Calculated properties

When Ba2TiSnO6 (Fm-3m) is calculated with DFT-HSE06, the calculated band gap Eg is 4.58 eV.